DFT results

Q: What does r²SCAN give for KGdCu2F8 (I422, #97)?
A: The density ρ is 4.74 g/cm^3, the energy relative to competing phases is 20 meV atom⁻¹ and the E_coh is 4.55 eV atom⁻¹.